First-principles data

adsorbate-free monoclinic WO3(001) surface, ordered monolayer of the amine C10H6F17N (R-NH2 → RNH2*, R = 1H,1H,2H,2H-perfluorodecyl), 3.69 molecules per nm², 2 per cell by optB88-vdW on rev-vdW-DF2 geometries (remark: this kind of calculation missed its lab check; such changes were mostly too negative) → work function shift relative to the uncoated surface, from the vacuum potential step in the absence of band bending -0.62 eV
gallium(III) nitride, Ga monovacancy (V_{Ga}), net spin 3 μB at charge 0 and 2 μB at charge -1 by HSE (remark: the spin is unsure; such energies were too low in their lab check) → E_em for electron capture at q = 0 (vertical, if radiative) 1.23 eV, E_opt (vertical), electron photoionization to the conduction band from charge -1 2.26 eV, vertical luminescence energy for valence-band hole capture, initial defect charge -1 0.95 eV, vertical photoionisation energy for hole release from charge state 0 1.98 eV
SiF3N(CH3)2* on Si-terminated HfSi(210) (cell axes b < c < a) by optB88-vdW//rev-vdW-DF2 (remark: the same calculation in rev-vdW-DF2 missed its lab check) → binding energy to the surface (negative if bound) -1.02 eV, formation energy against CH4(g), NH3(g), SiH4(g), HF(g) and H2(g) -3.80 eV
amorphous InGaZnO4 (a-InGaZnO4), O atom (bonded to 3 Ga; 3.08 Å from the defect) at an O vacancy (charge +2; the missing O was bonded to 1 In, 1 Ga and 1 Zn; nearest metals In at 1.7 Å, Zn at 2.1 Å, Zn at 3.0 Å, Ga at 3.1 Å and Ga at 3.4 Å) by LAK on r²SCAN geometries (remark: such values missed their lab check; a learned potential made the glass; includes a lasting rearrangement of the glass) → ¹⁷O C_Q 5.28 MHz
HF2⁻-mediated Si–O bond scission in the SiO2 model cluster Si(OSiH3)2F-OSiH3 in water, 3 further explicit waters, etchant at 1 mol/L, associative path by DLPNO-CCSD(T)/CBS//B3LYP-D4 plus ωB97M-V/SMD solvation (remark: this method missed its lab check; the change with temperature is unreliable; B3LYP-D4 and ωB97M-V disagree, so the saddle may be misplaced) → log10 of the reaction rate per bond in 1/s from the Eyring equation at 80 °C with 1 M etchant 2.0
Ni/Si-terminated NiSi(111) bearing a Cp adlayer, 1.16 nm² cell by optB88-vdW//rev-vdW-DF2 (remark: not checked against measurements; the surface itself rearranges) → average formation energy per adsorbate with respect to CH4 and H2 gases, 3.5 adsorbates/nm² 4.90 eV, average formation energy per adsorbate with respect to CH4 and H2 gases, 4.3 adsorbates/nm² 5.22 eV
wurtzite Al0.75Sc0.25N with Si on 8.33% of the cation sites and C on 8.33% of the anion sites, stress-free, one quasi-random Al32Sc12Si4C4N44 cell by GGA-PBEsol (remark: the same calculation in r2SCAN+rVV10 missed its lab check) → optical dielectric constant normal to the c-axis 5.49, high-frequency dielectric constant parallel to the c axis 5.79
aluminum arsenide, As monovacancy (V_{As}), charge +3, atom: Al with 3 As at 2.39 Å, 3.1 Å from the defect by HSE06 ΔSCF on r²SCAN geometries (remark: such values missed their lab check, which had only other elements) → Al 2p core-level shift (CLS) referenced to the ideal bulk crystal 1.51 eV
Si vacancy near the interface of SiO2 on 4H-SiC(11-20), 0.7 Å into the 4H-SiC from interface 2, at a site bonded to 3 C + 1 O by HSE (remark: one site in one model; the defect moves or rebonds away from this site; this method missed its lab check) → isotropic C-13 hyperfine coupling of the atom with the largest spin density, charge state -1 236.9 MHz
gaseous Ta(NMe2)5, name: pentakis(dimethylamido)tantalum (PDMAT) by ωB97M-V without VV10//ωB97X-D3(BJ) → permanent dipole moment 0.71 D
cubic scandia in Ia-3, #206, C in an interstitial position (C_{i}) by HSE → d_min(C–O), q = +4 1.27 angstrom, d_min(C–O), q = +2 1.30 angstrom, d_min(C–O), q = +1 1.39 angstrom, d_min(C–O), q = 0 1.46 angstrom
indium(III) nitride, H replacing N (H_{N}), charge +2, no free-carrier scattering, 1e20 defects/cm³, averaged over directions by r²SCAN + T-matrix and Boltzmann transport (remark: this method missed its lab check on dopants that give free carriers; the defect's scattering is probably a little low; rough, as an atom is too loosely held to be harmonic) → κ_lat at 300 K with the defect modeled as a pure force-constant perturbation 37.8 W m-1 K-1
hafnia, struck O lattice atom, monoclinic baddeleyite structure, axes a < b < c, β = 99°, bonded to 3 Hf, 192-atom cell at 0 K, kicked along [0.79 -1 0.68], 33° from pointing at a bonded neighbour, on a line that passes 1.0 Å from the O atom 2.6 Å ahead, one trajectory after a recoil of 29.7 eV by r²SCAN (remark: not checked against measurements) → excess potential energy ΔE_pot over the pristine lattice at the trajectory's highest-energy snapshot 20.63 eV
α-quartz SiO2(0001) with 9.7 geminal silanols per nm², etch step (*O)2SiF2 + HF(g) + HF(g) → (*O)SiF3 + *OH + HF(g) (HF breaking the Si-O back bond, with a second HF as the proton's relay), 1.44 nm² cell by r²SCAN+rVV10 (remark: not checked against measurements; a better way to the gas may need less) → desorption energy (E_des) of the gas-phase product 0.45 eV
Ru substituting for Al at the Σ3 (111)[1-10] symmetric tilt grain boundary in CsCl-type RuAl, 1.62 solute atoms per nm² by r²SCAN + Landauer transport (remark: this method missed its lab check on pure metals' clean boundaries; may not be converged) → excess specific resistance relative to the clean boundary -0.090 fΩ m², specific resistance 1.41 fΩ m², ⟨R⟩, average electron reflection probability 66.3 %, area-normalized Landauer conductance 0.4688 ×10¹⁵ S/m²
SiO2/Si(110), O atom (bonded to 2 Si at 1.59 to 1.72 Å with an angle of 131°; 2.3 Å from the defect's centre; 1.2 Å into the amorphous SiO2 from the interface) at interstitial H (charge -1; 0.1 Å into the Si from the interface) in a stack by HSE06 ΔSCF (remark: atoms' shifts narrowly missed their lab check; one small model of the interface) → O 1s core-level shift with respect to the mean binding energy in the interior of a-SiO2 without the defect -2.31 eV
ionization of [SnF2(OH)2(H2O)2] in water to its conjugate base [SnF2(OH)3(H2O)]⁻ and H⁺ by r²SCAN-D4/SMD//B3LYP-D4 with 12 explicit outer waters (remark: the same calculation in ωB97M-V/SMD missed its lab check; the method's mean absolute error on like measurements is 2.6 log units) → negative base-10 logarithm of the acid dissociation constant at 25 °C 3.5
gaseous RuI3⁺, quintet, cation of: ruthenium triiodide by PBE0-D3(BJ)//ωB97X-D3(BJ) (remark: the singlet is spin-contaminated, so the true gap may differ much; a ground state's spin is unsure) → E(singlet) − E(quintet) 0.32 eV
the gas-phase dissociative ionization e⁻ + HfCpH3 → HfCpH2 + H⁺ + 2 e⁻ by CCSD(T)//ωB97X-D3(BJ) (remark: not checked against measurements) → thermochemical threshold at 0 K 16.96 eV
O-site F dopant in amorphous InGaZnO (In/Ga/Zn = 10/1/1), at an O site originally bonded to Ga at 1.86 Å, Ga at 1.87 Å, Zn at 1.97 Å by HISS (remark: a learned potential made the glass; not checked against measurements; one site in one model) → ΔE for filling V_O with ½F2 (q = 0 → +1, E_F = E_CBM, negative if favorable) -5.72 eV, ΔE for filling V_O with ½F2 (q = +2 → +1, E_F = E_CBM, negative if favorable) -4.25 eV
gaseous RuH2F2, name: difluorodihydridoruthenium by ωB97M-V without VV10//ωB97X-D3(BJ) → permanent dipole moment 0.55 D
3R-molybdenum disulphide, Se replacing S (Se_{S}), on the 3a site with 3 Mo neighbours at a mean 2.40 Å by r²SCAN+rVV10 with HSE06 band edges → single stable charge state of the dopant 0.00 e
dissociative (e,2e) reaction of gas-phase SiF3Cl leading to neutral SiF2Cl and the F⁺ ion by r²SCAN-D4//ωB97X-D3(BJ) (remark: not checked against measurements) → thermochemical threshold at 0 K 24.25 eV
gallium(III) arsenide in F-43m, #216, under a constant hydrostatic pressure of 4 GPa by GGA-PBEsol → lattice parameter along the a axis 5.566 angstrom; vs experimental value: GaAs (F-43m) at ambient pressure: a = 5.65 Å (300 K)